Computed values

[r²SCAN] LuNiGa4 (150) [Cmcm], treated as non-magnetic: E_surf = 1.2 J/m^2